With r2SCAN+rVV10 on r2SCAN geometries, we obtain for cleavage through a sheet of O on N sites in the (10-10) plane of TaN (P-6m2) (WC-type structure, 2.95 O per nm² or 1 per 4 primitive cells of the plane, neutral cell, cut between atomic planes 1.70 Å apart, with N outermost on one side and Ta on the other) (remark: not checked against measurements; r2SCAN probably overstates the clean faces' magnetism) a W_sep(with O) − W_sep(pure) per O atom for rigid cleavage of -2.95 eV, a maximum traction under rigid separation (estimated at the r2SCAN peak-traction opening) of 59.3 GPa and an estimated change in peak cohesive stress (σ_max − σ_max,pure)/σ_max,pure at the r2SCAN peak-traction opening of -8.7 %.